1. osbornite (titanium mononitride), oxygen–vacancy pair moving on the nitrogen sublattice, path: the lowest for long-range travel: PBEsol (remark: not checked against measurements) migration energy 3.25 eV
2. α-quartz silicon dioxide, aluminum hopping between interstitial positions, path: the lowest for long-range travel along one line, charge +3: r2SCAN (remark: not checked against measurements) migration energy 0.19 eV